process e⁻ + Mn(NH2)(CO)3 → Mn(CO)3⁻ + NH2 (DEA, gas phase) by B2GP-PLYP-D3(BJ)//ωB97X-D3(BJ) (remark: not checked against measurements; the double hybrid and the other functionals disagree; a ground state's spin is unsure) -> thermodynamic threshold (T = 0 K) 3.64 eV
perovskite SrZrO3 supercell of 8 formula units with 2 Zr replaced by Ga and 1 O removed, lowest arrangement found, stress-free, space group Amm2, pseudocubic axes a ≤ b ≤ c by LDA (remark: the same calculation in r2SCAN+rVV10 missed its lab check; the cell is polar, so this may be a frozen ferroelectric's response; its symmetry isn't settled) -> a-axis soft-mode frequency 62 cm-1, soft phonon frequency for polarization along b 62 cm-1, soft-mode wavenumber along c 99 cm-1, soft-mode fraction of the ionic dielectric tensor component ε_ion,aa 0.19, relative contribution of the soft mode to the lattice dielectric constant along b 0.19, proportion of the ionic dielectric response along c arising from the soft phonon 0.10